Calculated properties

formula & case & functional & remark & electrostatic potential step with 3×10¹³ electrons per cm² [mV] \\
\hline
MoTe$_{2}$ (H phase, 3 layers, stacking: AbA CaC AbA) & stacking read from the bottom up, capitals denote anions, doped in a symmetric double-gate geometry, carrier temperature 300 K, ions clamped, steps taken as upper minus lower vacuum after extrapolating each to halfway between the outermost atomic planes & DFT-LDA & the same calculation in r2SCAN+rVV10 missed its lab check & 0.0 \\